[B1WC] Cd9Se3Te5S in P3, far pair (remark: doubtful: it includes the strain energy of another functional's geometry): pair interaction energy (negative = attractive) = -0.032 eV
[PET-OMat-S (machine-learned potential)] barium calcium silicide Ba5CaSi12 in Cm, dopants close together (remark: doubtful: the result may have an error that comes from the set-up or the analysis): pair interaction energy (negative = attractive) = -0.081 eV
[rev-vdW-DF2] W2Mo2Si6GeC9 in Pm, dopants close together (remark: doubtful: it includes the strain energy of another functional's geometry): pair interaction energy (negative = attractive) = -1.035 eV
[EAM (force field)] Pt2Au19Cu14 intermetallic in R-3, long dopant–dopant distance: pair interaction energy (negative = attractive) = -0.029 eV
[HSE06] Fe11Ni2Co2Pt intermetallic in Pmmm, long dopant–dopant distance (remark: doubtful: it includes the strain energy of another functional's geometry): pair interaction energy (negative = attractive) = 0.392 eV
[PET-OMat-S (machine-learned potential)] Ca10InHg5 intermetallic in Cmmm, dopants close together: pair interaction energy (negative = attractive) = -0.015 eV
[CHGNet 0.3.0 (machine-learned potential)] VAu7Cu8 intermetallic in C2/m, long dopant–dopant distance: pair interaction energy (negative = attractive) = 0.019 eV
[PBEsol] Ge7SbSi16 in Pm, middle pair: pair interaction energy (negative = attractive) = 0.150 eV
[HSE06] PdB11Si4 in P1, middle pair (remark: doubtful: it includes the strain energy of another functional's geometry): pair interaction energy (negative = attractive) = -2.794 eV
[OFR2] Mg5PbGe6O18 in P1, dopants close together (remark: doubtful: it includes the strain energy of another functional's geometry): pair interaction energy (negative = attractive) = -0.910 eV
[r²SCAN+SOC] Ag9PdCu6 intermetallic in R3m, middle pair (remark: doubtful: it includes the strain energy of another functional's geometry): pair interaction energy (negative = attractive) = -0.012 eV
[CHGNet 0.3.0 (machine-learned potential)] Sr6Y3CdAg5 intermetallic in Pmc21, middle pair (remark: doubtful: it relaxed to a cell whose proportions differ from the given one's by over 8%): pair interaction energy (negative = attractive) = -0.036 eV
[PBEsol+D3(BJ)] Cu4Zn2Si2TeSe7 in Cc, middle pair (remark: doubtful: it includes the strain energy of another functional's geometry): pair interaction energy (negative = attractive) = -0.043 eV
[PBEsol] Ag4In2B2PSe7 in P1, dopants close together: pair interaction energy (negative = attractive) = 0.018 eV
[EAM (force field)] Co25Pb2 intermetallic in I4/mmm, middle pair: pair interaction energy (negative = attractive) = -0.932 eV
[HSE06] Ta4PdIr11 intermetallic in Ama2, long dopant–dopant distance (remark: doubtful: it includes the strain energy of another functional's geometry): pair interaction energy (negative = attractive) = 0.009 eV
[WC] barium strontium titanium oxide BaSr5TiO8 in P1, dopants close together (remark: doubtful: it includes the strain energy of another functional's geometry): pair interaction energy (negative = attractive) = -0.112 eV
[rev-vdW-DF2] Ag7HgAl4 intermetallic in P1, dopants close together (remark: doubtful: it includes the strain energy of another functional's geometry): pair interaction energy (negative = attractive) = 0.139 eV
[r²SCAN+D4] Cd6Zn2S2AsSe5 in P3m1, long dopant–dopant distance (remark: doubtful: it includes the strain energy of another functional's geometry): pair interaction energy (negative = attractive) = 0.048 eV
[HISS] Ca5LaAg4Ga2 intermetallic in P4/mmm, middle pair (remark: doubtful: it includes the strain energy of another functional's geometry): pair interaction energy (negative = attractive) = -0.167 eV
[rMS-RPBEl] magnesium gold carbide Mg7AuC12 in P1, dopants close together (remark: doubtful: it includes the strain energy of another functional's geometry): pair interaction energy (negative = attractive) = -0.657 eV
[HSE06] TaMo11Ir4 intermetallic in P1, middle pair (remark: doubtful: it includes the strain energy of another functional's geometry): pair interaction energy (negative = attractive) = 0.063 eV
[SCAN+rVV10] Ag8PdZnAl2 intermetallic in I4mm, long dopant–dopant distance (remark: doubtful: it includes the strain energy of another functional's geometry): pair interaction energy (negative = attractive) = 0.162 eV
[PBEsol+D3(BJ)] Ba4Te2PS7 in P1, dopants close together (remark: doubtful: it includes the strain energy of another functional's geometry): pair interaction energy (negative = attractive) = -4.591 eV